Task: estimate the optB88-vdW//PBE0-D3(BJ) result for the gas-phase reaction Ru(C6H6)(tmm) → Ru(tmm) + C6H6 (tmm: trimethylenemethane) (remark: not checked against measurements).
Answer: reaction enthalpy at 298 K 283.4 kJ/mol

Q: What does CCSD(T)//PBE0-D3(BJ) give for the gas-phase reaction SiBrCl3 → SiCl3 + Br?
A: The reaction enthalpy at 298 K is 381.8 kJ/mol.

Q: What does PBE0-D3(BJ) give for the gas-phase reaction Cu(dmap)2 + H2O → Cu(OH)(dmap) + Hdmap (dmap: 1-dimethylamino-2-propoxo) (remark: not checked against measurements)?
A: The reaction enthalpy at 298 K is 86.1 kJ/mol and the reaction entropy at 298 K and 1 bar is 69 J/(mol K).

Q: What does r2SCAN-D4//PBE0-D3(BJ) give for the gas-phase reaction AlMeCl2 + NH3 → AlCl2(NH2) + CH4 (remark: not checked against measurements)?
A: The reaction enthalpy at 298 K is -90.0 kJ/mol.

Q: What does PBE0-D3(BJ) give for the gas-phase reaction Mo(NtBu)2(Me-amd)2 + NH3 → Mo(NtBu)2(NH2)(Me-amd) + HMe-amd (Me-amd: N,N'-dimethylacetamidinato) (remark: not checked against measurements)?
A: The reaction enthalpy at 298 K is 37.0 kJ/mol and the reaction entropy at 298 K and 1 bar is 40 J/(mol K).

Task: estimate the ωB97M(2)//PBE0-D3(BJ) result for the gas-phase reaction Mo(OEt)6 + NH3 → Mo(NH2)(OEt)5 + EtOH (remark: not checked against measurements).
Answer: reaction enthalpy at 298 K 51.6 kJ/mol

Task: estimate the PW6B95-D3(BJ)//ωB97X-D3(BJ) result for the gas-phase addition Ta((CH3)3CN)(N(CH3)2)3 + NH3 → Ta((CH3)3CNH)(N(CH3)2)3(NH2) (remark: not checked against measurements).
Answer: reaction enthalpy at 298 K -38.1 kJ/mol

Task: estimate the PBE0-D3(BJ)//ωB97X-D3(BJ) result for the gas-phase reaction MoCl4 + CH3OH → Mo(CH3O)Cl3 + HCl (remark: the same calculation in ωB97M-V missed its lab check on transition metals' reaction enthalpies).
Answer: reaction enthalpy at 298 K 17.0 kJ/mol